Relaxed structures from a DFT study of interstitial H at the Ga core of the Lomer edge dislocation in GaP (F-43m)

They can include metastable forms and reference structures, such as a clean host or a free molecule. Learned potentials proposed many of the starting structures, and made any amorphous part.

The defect in the dipole's cell (Ga280HP280, charge +1), relaxed in r2SCAN:
561
Lattice="19.1433 -19.3605 -1.9294 19.1434 19.3605 1.9258 0 0 15.4207" pbc="T T T"
Ga 19.167 -17.303 -0.002
P 17.363 -15.87 -0.002
P 21.181 -15.922 -0.002
Ga 19.655 -11.778 -0.002
Ga 23.493 -11.811 -0.002
Ga 15.906 -11.674 -0.002
Ga 12.144 -11.507 -0.001
P 25.494 -10.464 -0.002
P 21.593 -10.394 -0.002
P 10.207 -10.253 -0.001
P 14.076 -10.262 -0.002
P 17.819 -10.341 -0.002
Ga 8.297 -6.412 -0.001
Ga 12.122 -6.411 -0.001
Ga 15.866 -6.322 -0.002
Ga 19.606 -6.245 -0.002
Ga 23.48 -6.24 -0.002
Ga 27.395 -6.134 -0.003
Ga 31.331 -6.127 -0.003
P 10.211 -5.157 -0.001
P 6.461 -5.024 -0.001
P 13.962 -5.019 -0.001
P 17.667 -4.861 -0.002
P 21.498 -4.866 -0.002
P 25.37 -4.782 -0.003
P 33.351 -4.77 -0.003
P 29.36 -4.658 -0.003
Ga 8.979 -1.197 -0.001
Ga 11.394 -1.189 -0.001
Ga 19.54 -1.128 -0.002
Ga 5.319 -0.793 0
Ga 15.009 -0.823 -0.002
Ga 1.467 -0.715 0
Ga 22.918 -0.702 -0.002
Ga 35.872 -0.67 -0.003
Ga 26.811 -0.584 -0.003
Ga 31.923 -0.575 -0.003
P 18.787 -18.649 1.926
Ga 21.394 -14.557 1.926
Ga 17.581 -14.511 1.926
P 23.403 -13.205 1.926
P 19.541 -13.143 1.926
P 15.835 -12.997 1.926
Ga 10.208 -8.962 1.926
Ga 14.066 -8.971 1.926
Ga 17.822 -9.005 1.926
Ga 21.603 -9.01 1.927
Ga 25.495 -9.037 1.927
P 8.274 -7.703 1.926
P 12.144 -7.702 1.926
P 15.948 -7.63 1.928
P 19.693 -7.601 1.929
P 23.542 -7.63 1.93
P 27.422 -7.566 1.927
Ga 10.213 -3.878 1.927
Ga 6.576 -3.718 1.928
Ga 13.845 -3.71 1.926
Ga 17.458 -3.515 1.916
Ga 25.256 -3.389 1.928
Ga 33.485 -3.372 1.925
Ga 29.369 -3.228 1.926
P 8.452 -2.432 1.929
P 11.97 -2.42 1.926
P 4.919 -2.129 1.927
P 15.515 -2.116 1.926
P 23.172 -2.053 1.935
P 35.559 -2.032 1.924
P 27.168 -1.932 1.927
P 31.555 -1.928 1.925
Ga 7.847 1.829 1.928
Ga 12.514 1.846 1.936
Ga 3.881 2.01 1.927
Ga 24.169 2.119 1.929
Ga 34.525 2.118 1.924
Ga 27.697 2.574 1.925
Ga 30.999 2.576 1.926
P 10.194 2.993 1.929
P 5.984 3.33 1.927
P 18.35 3.449 1.928
P 22.175 3.485 1.921
P 25.752 3.77 1.925
P 32.942 3.771 1.925
P 29.346 4.12 1.925
Ga 8.269 7.413 1.927
Ga 12.138 7.433 1.931
Ga 16.061 7.566 1.93
Ga 19.899 7.595 1.926
Ga 23.648 7.692 1.925
Ga 27.411 7.855 1.925
P 10.202 8.889 1.928
P 14.063 8.911 1.927
P 17.963 8.976 1.927
P 21.737 9.025 1.925
P 25.479 9.1 1.925
Ga 19.968 13.141 1.926
Ga 23.688 13.051 1.925
Ga 16.113 13.154 1.926
P 18.092 14.535 1.926
P 21.902 14.521 1.926
Ga 21.372 -3.542 1.96
P 19.356 -2.177 2.019
Ga 20.364 2.058 1.954
Ga 16.412 2.152 2.019
P 14.342 3.402 1.956
P 16.875 0.685 3.844
Ga 19.167 -17.304 3.853
P 17.363 -15.87 3.853
P 21.182 -15.922 3.853
Ga 19.654 -11.778 3.854
Ga 23.493 -11.811 3.854
Ga 15.906 -11.673 3.854
Ga 12.144 -11.507 3.854
P 25.494 -10.463 3.855
P 21.593 -10.395 3.855
P 10.207 -10.253 3.854
P 14.076 -10.262 3.854
P 17.819 -10.341 3.855
Ga 8.296 -6.413 3.854
Ga 12.12 -6.411 3.852
Ga 15.867 -6.316 3.856
Ga 19.592 -6.236 3.856
Ga 23.478 -6.24 3.865
Ga 27.391 -6.131 3.854
Ga 31.33 -6.125 3.853
P 10.209 -5.158 3.854
P 6.46 -5.025 3.855
P 13.959 -5.019 3.853
P 21.495 -4.873 3.887
P 17.657 -4.846 3.858
P 25.366 -4.78 3.857
P 33.35 -4.769 3.852
P 29.357 -4.657 3.853
Ga 8.992 -1.19 3.854
Ga 11.413 -1.187 3.856
Ga 5.321 -0.793 3.855
Ga 15.076 -0.78 3.858
Ga 1.468 -0.715 3.855
Ga 18.947 -0.687 3.872
Ga 22.845 -0.678 3.858
Ga 35.871 -0.67 3.852
Ga 26.791 -0.578 3.853
Ga 31.922 -0.575 3.853
P 7.423 0.514 3.855
P 12.979 0.524 3.854
P 3.518 0.665 3.855
P 20.778 0.714 3.862
P 24.658 0.785 3.853
P 34.044 0.785 3.852
P 28.23 1.295 3.853
P 30.47 1.294 3.852
Ga 10.198 4.458 3.86
Ga 6.147 4.712 3.855
Ga 14.226 4.764 3.885
Ga 18.157 4.823 3.862
Ga 21.969 4.854 3.852
Ga 25.657 5.094 3.853
Ga 33.04 5.092 3.852
Ga 29.349 5.367 3.852
P 8.242 5.97 3.856
P 12.142 5.999 3.867
P 16.144 6.169 3.858
P 20.013 6.226 3.854
P 23.718 6.363 3.851
P 27.416 6.572 3.852
P 31.282 6.571 3.852
Ga 10.211 10.33 3.856
Ga 14.076 10.342 3.856
Ga 17.961 10.367 3.854
Ga 21.735 10.366 3.853
Ga 25.49 10.394 3.852
P 23.612 11.736 3.853
P 12.143 11.799 3.855
P 16.03 11.751 3.854
P 19.869 11.772 3.853
Ga 18.275 15.909 3.854
Ga 22.094 15.877 3.853
P 20.275 17.296 3.853
P 18.787 -18.649 5.781
Ga 21.394 -14.557 5.78
Ga 17.581 -14.511 5.781
P 23.405 -13.206 5.78
P 19.541 -13.144 5.781
P 15.834 -12.997 5.781
Ga 10.207 -8.962 5.781
Ga 14.065 -8.969 5.782
Ga 17.82 -9.004 5.783
Ga 21.598 -9.007 5.782
Ga 25.493 -9.036 5.784
Ga 29.35 -9.025 5.781
P 8.273 -7.704 5.782
P 12.143 -7.701 5.78
P 15.946 -7.628 5.783
P 19.688 -7.598 5.784
P 23.538 -7.631 5.79
P 27.417 -7.563 5.782
Ga 10.206 -3.879 5.782
Ga 6.576 -3.716 5.782
Ga 13.834 -3.713 5.782
Ga 17.455 -3.482 5.782
Ga 21.289 -3.455 5.785
Ga 25.232 -3.378 5.781
Ga 33.482 -3.372 5.78
Ga 29.36 -3.225 5.78
P 8.45 -2.428 5.782
P 11.962 -2.424 5.782
P 4.917 -2.129 5.782
P 15.491 -2.121 5.78
P 19.277 -2.065 5.78
P 23.146 -2.037 5.784
P 35.558 -2.032 5.779
P 27.155 -1.93 5.781
P 31.552 -1.927 5.78
Ga 7.853 1.83 5.782
Ga 12.545 1.841 5.784
Ga 3.883 2.01 5.783
Ga 16.519 2.026 5.787
Ga 20.383 2.07 5.79
Ga 24.173 2.12 5.782
Ga 34.526 2.118 5.779
Ga 27.7 2.575 5.781
Ga 30.999 2.574 5.78
P 10.205 2.987 5.783
P 5.987 3.329 5.782
P 14.413 3.342 5.783
P 18.368 3.446 5.783
P 22.191 3.494 5.781
P 25.756 3.771 5.78
P 32.942 3.77 5.78
P 29.349 4.121 5.78
Ga 8.269 7.414 5.784
Ga 12.137 7.435 5.791
Ga 16.064 7.567 5.785
Ga 19.901 7.595 5.783
Ga 23.648 7.691 5.779
Ga 27.412 7.856 5.78
P 10.201 8.892 5.786
P 14.064 8.911 5.783
P 17.965 8.977 5.782
P 21.738 9.026 5.78
P 25.48 9.1 5.779
Ga 19.968 13.141 5.781
Ga 23.687 13.051 5.781
Ga 16.112 13.155 5.782
P 18.092 14.535 5.781
P 21.902 14.521 5.781
Ga 19.167 -17.304 7.708
P 17.363 -15.87 7.708
P 21.182 -15.923 7.708
Ga 19.653 -11.778 7.708
Ga 23.492 -11.812 7.707
Ga 15.904 -11.674 7.709
Ga 12.143 -11.507 7.709
P 25.495 -10.468 7.707
P 21.591 -10.396 7.708
P 10.207 -10.252 7.709
P 14.075 -10.262 7.709
P 17.818 -10.342 7.709
Ga 8.294 -6.414 7.709
Ga 12.118 -6.412 7.709
Ga 15.868 -6.311 7.709
Ga 19.589 -6.225 7.708
Ga 23.455 -6.215 7.708
Ga 27.384 -6.127 7.708
Ga 31.327 -6.124 7.707
P 10.207 -5.159 7.709
P 6.46 -5.023 7.71
P 13.955 -5.021 7.709
P 17.655 -4.839 7.708
P 21.467 -4.832 7.708
P 25.357 -4.774 7.708
P 33.348 -4.769 7.707
P 29.353 -4.656 7.708
Ga 8.992 -1.189 7.709
Ga 11.413 -1.186 7.709
Ga 5.321 -0.792 7.71
Ga 15.078 -0.783 7.708
Ga 1.468 -0.715 7.71
Ga 18.936 -0.708 7.709
Ga 22.831 -0.668 7.708
Ga 35.871 -0.67 7.707
Ga 26.785 -0.576 7.708
Ga 31.921 -0.575 7.707
P 7.423 0.515 7.709
P 12.982 0.521 7.709
P 3.518 0.665 7.71
P 16.886 0.671 7.708
P 20.765 0.712 7.708
P 24.655 0.785 7.708
P 34.044 0.785 7.707
P 28.229 1.294 7.707
P 30.47 1.293 7.707
Ga 10.207 4.455 7.709
Ga 6.15 4.711 7.71
Ga 14.257 4.726 7.709
Ga 18.156 4.819 7.709
Ga 21.974 4.858 7.708
Ga 25.659 5.094 7.708
Ga 33.04 5.091 7.707
Ga 29.35 5.368 7.707
P 8.247 5.967 7.709
P 12.162 5.979 7.709
P 16.148 6.166 7.709
P 20.014 6.224 7.709
P 23.721 6.367 7.708
P 27.417 6.573 7.708
P 31.282 6.572 7.707
Ga 14.076 10.343 7.709
Ga 17.962 10.369 7.709
Ga 21.736 10.367 7.708
Ga 25.49 10.393 7.708
P 23.612 11.736 7.708
P 12.142 11.8 7.71
P 16.03 11.752 7.709
P 19.87 11.773 7.708
Ga 18.274 15.909 7.709
Ga 22.093 15.877 7.708
P 20.274 17.296 7.708
P 18.787 -18.649 9.636
Ga 21.393 -14.557 9.636
Ga 17.58 -14.511 9.636
P 23.403 -13.206 9.635
P 19.54 -13.144 9.636
P 15.834 -12.997 9.636
Ga 10.207 -8.962 9.637
Ga 14.065 -8.969 9.636
Ga 17.82 -9.004 9.635
Ga 21.598 -9.007 9.634
Ga 25.494 -9.037 9.631
Ga 29.353 -9.03 9.633
P 8.273 -7.703 9.638
P 12.143 -7.701 9.638
P 15.946 -7.628 9.635
P 19.688 -7.598 9.632
P 23.539 -7.631 9.625
P 27.42 -7.566 9.633
Ga 10.206 -3.879 9.636
Ga 6.576 -3.716 9.637
Ga 13.834 -3.713 9.636
Ga 17.455 -3.482 9.635
Ga 21.289 -3.455 9.632
Ga 25.232 -3.378 9.634
Ga 33.482 -3.372 9.635
Ga 29.36 -3.225 9.635
P 8.45 -2.427 9.637
P 11.962 -2.424 9.636
P 4.917 -2.129 9.637
P 15.491 -2.121 9.637
P 19.277 -2.065 9.637
P 23.146 -2.037 9.633
P 35.558 -2.032 9.635
P 27.155 -1.93 9.635
P 31.552 -1.928 9.635
Ga 7.853 1.83 9.637
Ga 12.544 1.841 9.634
Ga 3.883 2.01 9.638
Ga 16.519 2.026 9.63
Ga 20.383 2.07 9.627
Ga 24.173 2.12 9.635
Ga 34.526 2.118 9.634
Ga 27.7 2.575 9.634
Ga 30.999 2.574 9.635
P 10.205 2.987 9.636
P 5.987 3.329 9.637
P 14.413 3.342 9.635
P 18.368 3.446 9.635
P 22.191 3.494 9.636
P 25.756 3.771 9.635
P 32.942 3.77 9.635
P 29.349 4.121 9.635
Ga 8.271 7.411 9.635
Ga 12.137 7.435 9.628
Ga 16.064 7.567 9.633
Ga 19.901 7.595 9.634
Ga 23.648 7.691 9.637
Ga 27.412 7.856 9.635
P 10.201 8.891 9.633
P 14.064 8.911 9.635
P 17.965 8.977 9.636
P 21.738 9.026 9.636
P 25.48 9.1 9.636
Ga 19.967 13.141 9.636
Ga 23.687 13.052 9.636
Ga 16.111 13.155 9.637
P 18.091 14.535 9.636
P 21.901 14.521 9.636
P 21.495 -4.874 11.529
Ga 18.947 -0.687 11.545
Ga 14.226 4.764 11.533
Ga 19.167 -17.304 11.564
P 17.363 -15.87 11.563
P 21.181 -15.922 11.563
Ga 19.654 -11.778 11.563
Ga 23.493 -11.811 11.562
Ga 15.905 -11.673 11.564
Ga 12.144 -11.507 11.564
P 25.493 -10.464 11.56
P 21.592 -10.395 11.561
P 10.207 -10.253 11.565
P 14.076 -10.262 11.563
P 17.819 -10.341 11.563
Ga 8.296 -6.412 11.565
Ga 12.12 -6.411 11.566
Ga 15.868 -6.316 11.562
Ga 19.592 -6.236 11.56
Ga 23.478 -6.24 11.551
Ga 27.392 -6.132 11.56
Ga 31.329 -6.126 11.562
P 10.209 -5.157 11.565
P 6.46 -5.024 11.564
P 13.959 -5.019 11.565
P 17.657 -4.846 11.559
P 25.366 -4.782 11.558
P 33.35 -4.77 11.562
P 29.358 -4.658 11.561
Ga 8.992 -1.19 11.564
Ga 11.413 -1.187 11.563
Ga 5.321 -0.793 11.565
Ga 15.076 -0.78 11.559
Ga 1.468 -0.715 11.565
Ga 22.845 -0.678 11.558
Ga 35.871 -0.67 11.562
Ga 26.791 -0.578 11.562
Ga 31.922 -0.575 11.562
P 7.423 0.514 11.564
P 12.979 0.524 11.564
P 3.518 0.665 11.565
P 16.875 0.685 11.572
P 20.778 0.714 11.554
P 24.658 0.785 11.563
P 34.044 0.785 11.562
P 28.23 1.295 11.562
P 30.47 1.294 11.563
Ga 10.199 4.458 11.558
Ga 6.147 4.711 11.564
Ga 18.157 4.823 11.555
Ga 21.969 4.854 11.564
Ga 25.657 5.094 11.562
Ga 33.04 5.092 11.562
Ga 29.348 5.367 11.563
P 8.243 5.969 11.563
P 12.142 5.998 11.552
P 16.144 6.169 11.56
P 20.013 6.226 11.563
P 23.718 6.364 11.565
P 27.416 6.573 11.563
P 31.282 6.571 11.563
Ga 14.075 10.342 11.562
Ga 17.961 10.367 11.563
Ga 21.734 10.366 11.563
Ga 25.49 10.394 11.564
P 23.611 11.736 11.563
P 12.142 11.799 11.563
P 16.029 11.751 11.564
P 19.869 11.772 11.564
Ga 18.274 15.909 11.564
Ga 22.093 15.877 11.564
P 20.274 17.296 11.564
P 19.356 -2.177 13.398
Ga 16.412 2.152 13.398
P 18.786 -18.649 13.491
Ga 21.393 -14.557 13.491
Ga 17.58 -14.511 13.491
P 23.403 -13.205 13.49
P 19.541 -13.143 13.491
P 15.834 -12.997 13.491
Ga 10.208 -8.962 13.492
Ga 14.066 -8.971 13.491
Ga 17.822 -9.005 13.491
Ga 21.603 -9.01 13.489
Ga 25.495 -9.038 13.489
P 8.274 -7.703 13.493
P 12.144 -7.702 13.492
P 15.948 -7.63 13.49
P 19.693 -7.601 13.488
P 23.542 -7.63 13.486
P 27.422 -7.566 13.489
Ga 10.213 -3.878 13.492
Ga 6.576 -3.718 13.491
Ga 13.845 -3.71 13.492
Ga 17.458 -3.515 13.5
Ga 21.372 -3.542 13.457
Ga 25.256 -3.39 13.487
Ga 33.484 -3.372 13.49
Ga 29.369 -3.228 13.489
P 8.452 -2.432 13.489
P 11.97 -2.42 13.493
P 4.919 -2.129 13.492
P 15.515 -2.116 13.492
P 23.172 -2.054 13.481
P 35.559 -2.032 13.49
P 27.168 -1.932 13.488
P 31.555 -1.928 13.49
Ga 7.847 1.829 13.491
Ga 12.514 1.846 13.482
Ga 3.881 2.01 13.493
Ga 20.364 2.058 13.463
Ga 24.169 2.119 13.487
Ga 34.525 2.118 13.489
Ga 27.697 2.574 13.49
Ga 30.999 2.576 13.489
P 10.194 2.992 13.489
P 5.984 3.33 13.492
P 14.342 3.402 13.462
P 18.35 3.449 13.489
P 22.175 3.485 13.496
P 25.752 3.77 13.49
P 32.942 3.771 13.49
P 29.346 4.12 13.49
Ga 8.269 7.413 13.49
Ga 12.138 7.433 13.487
Ga 16.06 7.566 13.488
Ga 19.899 7.595 13.491
Ga 23.647 7.692 13.491
Ga 27.411 7.856 13.491
P 10.201 8.889 13.49
P 14.063 8.911 13.491
P 17.963 8.976 13.491
P 21.736 9.025 13.491
P 25.479 9.1 13.491
Ga 19.967 13.141 13.491
Ga 23.686 13.051 13.49
Ga 16.112 13.154 13.492
P 18.091 14.535 13.492
P 21.901 14.521 13.491
H 17.843 0.438 15.418
P 7.419 0.515 15.42
P 12.948 0.534 15.42
P 3.516 0.665 15.421
P 20.823 0.734 15.419
P 24.687 0.793 15.418
P 34.045 0.785 15.417
P 16.506 0.947 15.419
P 28.236 1.296 15.418
P 30.474 1.296 15.418
Ga 10.198 4.458 15.42
Ga 6.147 4.712 15.42
Ga 14.233 4.756 15.419
Ga 18.148 4.822 15.419
Ga 21.965 4.857 15.419
Ga 25.655 5.094 15.418
Ga 33.04 5.092 15.418
Ga 29.348 5.367 15.418
P 8.242 5.97 15.419
P 12.145 5.993 15.42
P 16.141 6.169 15.419
P 20.007 6.224 15.419
P 23.716 6.363 15.418
P 27.415 6.572 15.418
P 31.281 6.571 15.417
Ga 10.21 10.33 15.419
Ga 14.076 10.341 15.419
Ga 17.96 10.366 15.419
Ga 21.735 10.367 15.419
Ga 25.49 10.394 15.418
P 23.611 11.736 15.418
P 12.143 11.799 15.419
P 16.029 11.75 15.419
P 19.869 11.772 15.419
Ga 18.275 15.909 15.419
Ga 22.094 15.877 15.419
P 20.275 17.296 15.419
